potassium magnesium zinc fluoride K2MgZnF6 [Fm-3m, #225], Mg-site Tl, 25% Tl doping / WC / net μ_spin per cell: 1 μ_B / maximum site-projected spin moment: 0.381 μ_B
pyrite-type osmium(IV) sulfide, Os-site Ta, 25% Ta doping / DFT (PBE) (remark: doubtful) / net μ_spin per cell: 0.105 μ_B / maximum site-projected spin moment: 0.030 μ_B
Sn2RbAsBr2 [P-6m2, #187], Br-site S, 1 of 8 replaced / DFT-LDA (remark: doubtful) / net μ_spin per cell: 0.002 μ_B / maximum site-projected spin moment: 0.000 μ_B
ordered In0.5Ga0.5N [R3m, #160], neutral Ga vacancy, simulation box of 28 atoms / PBE+D3(BJ) / net μ_spin per cell: 3 μ_B / maximum site-projected spin moment: 0.693 μ_B
lithium gallium disulfide (LiGaS2) [P3m1, #156], neutral Li antisite on the Ga site, simulation box of 36 atoms / HSEsol (remark: doubtful) / net μ_spin per cell: 2 μ_B
indium gallium aluminum nitride InGaAl3N5 [R3m, #160], In-site Pb, 1 of 4 replaced / DFT (PBE) (remark: doubtful: the moment doesn't fit the electron count, so bands are partly filled on this k-mesh) / net μ_spin per cell: 0.875 μ_B / maximum site-projected spin moment: 0.220 μ_B
zirconium tin sulfide ZrSnS4 [P3m1, #156], S-site I (site 3 of 8), 1 of 24 replaced / DFT-LDA (remark: doubtful) / net μ_spin per cell: 0.000 μ_B / maximum site-projected spin moment: 0.000 μ_B
Sc2InAlO6 [R3], Sn substituting for Sc (site 2 of 2), 1 in 8 / DFT-LDA / net μ_spin per cell: 0.926 μ_B / maximum site-projected spin moment: 0.516 μ_B
lead zirconate titanate 50/50 (Pb2ZrTiO6) [Pmm2, #25], Pb-site Bi, 25% Bi doping / PW91 / net μ_spin per cell: 0.958 μ_B / maximum site-projected spin moment: 0.354 μ_B
magnesium cadmium zinc oxide Mg2CdZnO4 [P3m1, #156], O-site Cl (next to 1 Mg and 3 Zn), 25% Cl doping / DFT-LDA (remark: doubtful) / net μ_spin per cell: 0.128 μ_B / maximum site-projected spin moment: 0.054 μ_B
Ga4As3P [P-43m], neutral P vacancy, 32-atom cell / PBEsol+D3 (remark: doubtful) / net μ_spin per cell: 0.327 μ_B / maximum site-projected spin moment: 0.029 μ_B
magnesium zinc oxide Mg2ZnO3 [Immm, #71], O-site As (site 1 of 2), 16.7% As doping / PBE+D3(BJ) (remark: doubtful: the moment doesn't fit the electron count, so bands are partly filled on this k-mesh) / net μ_spin per cell: 0.779 μ_B / maximum site-projected spin moment: 0.264 μ_B